Computed values

The (11-1) surface of NiSb2F12 (P-1) (ending in 2 F over 4 F) was studied in r²SCAN+U+rVV10, where its unoccupied surface-state position below the conduction band edge equals 0.16 eV and its isotropic part of the surface stress tensor (positive for tension) equals 0.3 N/m.

A (01-12) slab of Ca4PdO6 (R-3c) (top layer half a layer of Ca, then O) was studied in DFT (r2SCAN), where its unoccupied surface-state position below the conduction band edge equals 0.31 eV and its isotropic part of the surface stress tensor (positive for tension) equals 1.6 N/m.